First-principles data

Compound & Space group & System & Theory & Remark & Result \\
\hline
N & P-1 & +1.5% uniaxial strain along [010] & rev-vdW-DF2 & doubtful & m$_h$* (harmonic average over directions) 5.015 m_e \\
Sc$_2$SbS & Pmmn & - & optB88-vdW & - & electronic DOS in a window of about ±0.2 eV centered on the Fermi energy 0.537 states/eV per atom \\